Calculated properties

formula & case & method & remark & EIS − E(DB⁰) − E(NH3, gas) [eV] & final-state energy relative to the isolated neutral dangling bond and gas-phase NH3 [eV] \\
\hline
near-interface As dangling bond with two As-Ga back bonds in Al2O3/As-terminated GaAs(001) & 0.7 Å into the GaAs from interface 1, the upper As-terminated (001) face of GaAs against Al2O3, total charge 0, reaction: among the atoms of As• + NH3, a step that breaks As-As, Al-N and N-H and forms As-N, As-H and Al-N & HSE06 hybrid DFT & one path at one site in one model; the dangling bond's spin starts on another atom; not checked against measurements & -0.31 & 0.45 \\